Simulation summary

- Zr2TiC2 in C2/m, neutral V_Ti, 30-atom supercell: DFT-PBEsol density of states within about 0.4 eV of the Fermi level 0.591 states/eV per atom